Within DFT (r2SCAN), orthorhombic Zn$_{3}$PdY$_{3}$ (#44) is found to have a stiffness coefficient c$_{44}$ of 29.8 GPa, a stiffness coefficient c$_{55}$ of 14.1 GPa and a stiffness coefficient c$_{66}$ of 39.4 GPa.
Within DFT (r2SCAN), Y2Fe2RhIr2B4 (Fmmm) is found to have a mean imaginary dielectric constant ε₂ due to interband transitions at wavelengths of 800 to 2500 nm of 28.
Ni2ZnB (C2/m) was studied in DFT (r2SCAN), where its Drude plasma frequency equals 4.73 eV, its Fermi velocity v$_{F}$ (rms) equals 4.99 ×10⁵ m/s, its ρ·λ equals 11.7 ×10⁻¹⁶ Ω m², its lowest plasma frequency ω$_{p}$ equals 3.18 eV, its largest principal value of ω$_{p}$ equals 5.46 eV and its ρλ along the most favorable axis equals 9.03 ×10⁻¹⁶ Ω m².
orthorhombic Mo$_{5}$W$_{3}$ (#65) was studied in DFT (r2SCAN), where its V/N equals 16 Å³/atom.
tetragonal Sn$_{5}$PdLa (#123) was studied in DFT (r2SCAN), where its average Bader charge of La equals 1.37 e, its average Bader charge of Pd equals -0.67 e and its average Bader charge of Sn equals -0.14 e.
orthorhombic Pt$_{3}$Co$_{3}$Zr$_{2}$ (#47) was studied in DFT (r2SCAN), where its V/N equals 15 Å³/atom.
Within r2SCAN+rVV10, orthorhombic C6H5AgN2O2S (P212121) is found to have an electric field gradient V$_{zz}$ at Ag of 11.2 ×10²¹ V/m², an Ag-site field-gradient asymmetry parameter of 0.91, an electric field gradient V$_{zz}$ at S of -19.8 ×10²¹ V/m², a S-site field-gradient asymmetry parameter of 0.92, a size of the S NMR quadrupolar coupling C$_{Q}$ of 33.2 MHz and a maximum sulfur nuclear quadrupole resonance (NQR) frequency of 18.8 MHz.
Within DFT (r2SCAN), ZrCu2Al2 (P4/nmm) is found to have an unscreened intraband plasma energy of 4.84 eV, a minimum unscreened plasma energy over polarizations of 4.44 eV, a lowest plasmon energy of 15.52 eV, an opaque-surface solar absorptance α$_{sol}$ of 45 %, a luminous transmittance T$_{lum}$ for a 10 nm thin film of 30 % and a spectral width of the indefinite-permittivity range of 0.00 eV.
hexagonal Tl$_{3}$OCl (#194) was studied in r2SCAN+rVV10, where its distance between the nearest thallium and oxygen atoms equals 2.52 Å and its distance between the nearest thallium and chlorine atoms equals 3.43 Å.
Ag3ZnGa2 (Pmmn) was studied in DFT (r2SCAN), where its 4d-projected local density of states at the Fermi level per eV per silver atom equals 0.050, its 3d-projected local density of states at the Fermi level per eV per zinc atom equals 0.007, its 4s-projected local density of states at the Fermi level per eV per gallium atom equals 0.10 and its 4p-projected local density of states at the Fermi level per eV per gallium atom equals 0.36.
Within DFT (r2SCAN), α-Gd$_{2}$S$_{3}$ is found to have a bulk modulus of 82 GPa.
Within r2SCAN+rVV10, Ba2U3S9 (C2/c) is found to have an average Bader charge of Ba of 1.52 e, an average Bader charge of U of 2.16 e and an average Bader charge of S of -1.06 e.
Within r2SCAN+rVV10, Cs2KTlCl6 (Fm-3m) is found to have a distance between the nearest thallium and chlorine atoms of 2.58 Å, a distance between the nearest potassium and chlorine atoms of 2.91 Å and a distance between the nearest cesium and chlorine atoms of 3.89 Å.
Within r2SCAN+rVV10, triclinic SbPS (#1) is found to have a stiffness coefficient c$_{44}$ of 14.6 GPa, a stiffness coefficient c$_{55}$ of 25.9 GPa, a stiffness coefficient c$_{66}$ of 10.1 GPa, a stiffness coefficient c$_{14}$ of -6.6 GPa, a stiffness coefficient c$_{15}$ of 1.9 GPa and a stiffness coefficient c$_{16}$ of -0.2 GPa.
Within r2SCAN+rVV10, H4N2SO2 (Fdd2) is found to have a ratio of bulk to shear moduli (K/G) of 1.78, a longitudinal acoustic velocity of 4.47 km/s, a shear sound velocity of 2.53 km/s, an average acoustic velocity of 2.81 km/s, a T$_{Debye}$ of 401 K and a κ$_{L}$,min of 1.2 W m-1 K-1.
Within DFT (r2SCAN), hexagonal InPd$_{2}$Mg$_{4}$ (#194) is found to have a distance between the nearest magnesium and palladium atoms of 2.61 Å and a distance between the nearest magnesium and indium atoms of 2.69 Å.
monoclinic UAg$_{2}$Tl$_{2}$Se$_{4}$ (#12) was studied in r2SCAN+rVV10, where its U-projected spin moment magnitude from a calculation with spin-orbit coupling equals 1.85 μB.
Within DFT (r2SCAN), rhombohedral IrLa$_{2}$Ca (#166) is found to have a 3d-projected local density of states at the Fermi level per eV per calcium atom of 0.67, a 5d-projected local density of states at the Fermi level per eV per lanthanum atom of 0.89, a 4f-projected local density of states at the Fermi level per eV per lanthanum atom of 0.070 and a 5d-projected local density of states at the Fermi level per eV per iridium atom of 0.13.
Within r2SCAN+rVV10, RbAgInBr6 (C2) is found to have an energy separation to the next valence band of the same spin of 0.21 eV.
Within r2SCAN+rVV10, trigonal Pt$_{2}$LaBaSb$_{2}$ (#164) is found to have a Drude plasma frequency of 3.37 eV, a Fermi velocity v$_{F}$ (rms) of 6.95 ×10⁵ m/s, a ρ·λ of 31.2 ×10⁻¹⁶ Ω m², a lowest plasma frequency ω$_{p}$ of 0.44 eV, a largest principal value of ω$_{p}$ of 4.12 eV and a ρλ along the most favorable axis of 21.0 ×10⁻¹⁶ Ω m².
Within DFT (r2SCAN), orthorhombic NaNpO$_{4}$H$_{2}$ (#19) is found to have an electron density-of-states effective mass of 14 m_e, an effective conduction band density of states (300 K) of 1.3e+21 cm^-3, a ΔE to next CB (same spin) of 0.00 eV, an energy separation to the opposite-spin conduction band minimum of 0.28 eV, a m$_{h}$* of 27 m_e and a hole DOS effective mass of 16 m_e.
monoclinic Ni$_{2}$YB$_{2}$ (#15) was studied in DFT (r2SCAN), where its spectral width of the indefinite-permittivity range equals 0.00 eV and its mean imaginary dielectric constant ε₂ due to interband transitions at wavelengths of 800 to 2500 nm equals 33.
Within r2SCAN+rVV10, monoclinic SnYKSe4 (P21) is found to have a distance between the nearest tin and selenium atoms of 2.48 Å, a distance between the nearest yttrium and selenium atoms of 2.93 Å and a distance between the nearest potassium and selenium atoms of 3.25 Å.
tetragonal PdIrY$_{2}$ (#123) was studied in DFT (r2SCAN) (remark: elastically unstable), where its density ρ equals 9.55 g/cm^3.
triclinic C$_{9}$H$_{11}$Cl$_{3}$N$_{2}$O$_{5}$ (#2) was studied in r2SCAN + SOC, where its valence-band spin splitting equals 0.00 meV, its α (VB spin splitting) equals 0.00 eV Å, its spin splitting of the conduction band equals 0.00 meV and its spin-splitting parameter α of the conduction band equals 0.00 eV Å.
Within r2SCAN+rVV10, monoclinic AlCeRbS$_{4}$ (#11) is found to have a distance between the nearest aluminum and sulfur atoms of 2.21 Å, a distance between the nearest cerium and sulfur atoms of 2.73 Å and a distance between the nearest rubidium and sulfur atoms of 3.22 Å.
Within DFT (r2SCAN), monoclinic ZnNi$_{2}$ (#12) is found to have a stiffness coefficient c$_{44}$ of 110 GPa, a stiffness coefficient c$_{55}$ of 61.8 GPa, a stiffness coefficient c$_{66}$ of 123 GPa, a stiffness coefficient c$_{15}$ of 49.1 GPa, a stiffness coefficient c$_{25}$ of -15.3 GPa and a stiffness coefficient c$_{35}$ of -32.9 GPa.
Cs2HgSn3Br8 (R3m) was studied in r2SCAN+rVV10, where its average Bader charge of Cs equals 0.86 e, its average Bader charge of Hg equals -0.03 e, its average Bader charge of Sn equals 1.20 e and its average Bader charge of Br equals -0.66 e.
tetragonal RhCoBa$_{2}$O$_{6}$ (#139) was studied in r2SCAN+U, where its stiffness coefficient c$_{11}$ equals 238 GPa, its stiffness coefficient c$_{12}$ equals 59.0 GPa, its stiffness coefficient c$_{13}$ equals 116 GPa, its stiffness coefficient c$_{33}$ equals 303 GPa, its stiffness coefficient c$_{44}$ equals 96.1 GPa and its stiffness coefficient c$_{66}$ equals 54.7 GPa.
Sb2(HPO3)3 (P-1) was studied in DFT (r2SCAN), where its bulk modulus equals 19 GPa.
tetragonal SrCu$_{2}$B$_{2}$O$_{6}$ (#140) was studied in DFT (r2SCAN), where its energy separation to the next valence band of the same spin equals 0.13 eV.
orthorhombic VNaCsSe$_{3}$ (#63) was studied in r2SCAN+rVV10, where its net magnetic moment μ equals 0.2 μ_B/atom.